Calculated properties

Formula	Symmetry	System	Functional	Remark	Result
molybdenum tantalum sulfide (MoTaS4)	P-6m2	fixed MoReS4 cell	DFT-PBEsol	-	DOS within ~0.2 eV of E_F 0.396 states/eV per atom
SSe5Ti2Zr	P3m1	-	DFT (LDA)	-	computed band gap 0.00 eV
Pt3CoNi8	Pmmm	on the lattice of Fe3CoNi8	DFT-PBE	-	DOS within ~0.4 eV of E_F 1.340 states/eV per atom; DOS spin polarization near E_F -43.77 %; largest local spin magnetic moment μ_spin 1.667 μ_B
lutetium yttrium aluminum oxide (LuYAl2O6)	Fm-3m	-	DFT-PBEsol	-	CBM effective mass 0.44 m_e
S3Sb4SeTe2	-	two-dimensional crystal, uniaxial strain of -2.4% in the sheet plane, transverse to the shortest primitive vector	DFT-PBEsol	doubtful	ionization potential 5.20 eV
AsClO4Y4	P2/m	-	rSCAN	doubtful: it includes the strain energy of another functional's geometry	E_f -3.34 eV/atom
C6PbSi5	P3m1	-	DFT-PBEsol	-	lowest optical phonon frequency at Γ (imaginary shown as negative) 68.26 1/cm
ordered Sc0.6Al0.4N	Immm	-	DFT (r2SCAN)	doubtful: it includes the strain energy of another functional's geometry	E_f -1.83 eV/atom
PtCu3Sn4	P2/m	-2% biaxial strain in the (010) plane	DFT-PBE	-	a-axis length 5.115 Å; lattice constant b 4.316 Å; c 7.047 Å; calculated density 9.184 g/cc; average distance from each atom to its closest neighbor 2.633 Å; shortest Sn–neighbor distance in the first coordination shell 2.699 Å
yttrium lutetium oxide (YLuO3)	R-3c	-	DFT-PBEsol	-	calculated density 7.671 g/cc; a-axis length 5.770 Å; c 14.05 Å; average distance from the Y site to its 3 nearest neighbors 2.154 Å
ordered Cd0.5Zn0.5O	P-6m2	fixed MgZnO2 cell	DFT (r2SCAN)	doubtful: the gap is so narrow that the bands may be crossed or inverted	computed band gap 0.08 eV
ordered Mg0.5Zn0.5Se	R-3m	-	DFT-PBEsol	doubtful: it includes the strain energy of another functional's geometry	E_f -0.80 eV/atom
ordered Ga0.5Al0.5P	R3m	-	PET-MAD-S 1.6 (machine-learned potential)	-	V/N 20.4 Å^3/atom
strontium ruthenium titanium oxide (Sr2RuTiO6)	P4/mmm	(001)-plane biaxial strain: +1.6%	TPSS	doubtful	largest local spin magnetic moment μ_spin 0.536 μ_B
BrGe2P	-	two-dimensional crystal, uniaxial strain of -1.2% parallel to the shortest primitive vector	DFT (LDA)	-	hole effective mass (harmonic mean over directions) 0.463 m_e
B2 RuV	-	(001)-plane biaxial strain: -1%	DFT (r2SCAN)	-	DOS within ~0.2 eV of E_F 1.506 states/eV per atom; average Fermi velocity 3.180 10⁵ m/s; total energy per atom referenced to zero strain 2.643 meV atom⁻¹; mean in-plane normal stress in the tension-positive convention -3.168 GPa
high-temperature tetragonal niobium oxyphosphate	-	P4/nmm symmetry prior to optimization	DFT (LDA)	doubtful: it includes the strain energy of another functional's geometry	energy per atom referenced to the Pnma structure -2.13 meV atom⁻¹
hafnium zirconium molybdenum nitride (HfZr2MoN4)	Pmm2	-	rSCAN	doubtful: it includes the strain energy of another functional's geometry	E_f -1.58 eV/atom
zirconium niobium nitride (Zr2NbN3)	P-3m1	(0001) plane strained biaxially by +2%, remaining dimensions unchanged	PET-MAD-S 1.6 (machine-learned potential)	-	total energy per atom referenced to zero strain 14.99 meV atom⁻¹; mean in-plane normal stress in the tension-positive convention 9.952 GPa
chromium manganese antimonide (CrMnSb2)	Pnnm	-	DFT-PBEsol	-	magnetic moment per atom 1.34 μ_B/atom
tungsten molybdenum vanadium sulfide (WMo2VS8)	P3m1	-	DFT-PBE	-	DOS within ~0.4 eV of E_F 0.162 states/eV per atom; DOS spin polarization near E_F -19.91 %; largest local spin magnetic moment μ_spin 0.637 μ_B
ZnSiN2	R3m	-3% biaxial strain in the (10-10) plane	PBEsol+D3(BJ)	-	computed minimum direct band gap 0.694 eV
ordered Sc0.25Ga0.75N	P-6m2	at a pressure of 4.5 GPa	PET-OMat-S (machine-learned potential)	-	V/N 11.7 Å^3/atom
intermetallic Pt2CoNi	P2/m	-	DFT-PBE	-	computed band gap 0.00 eV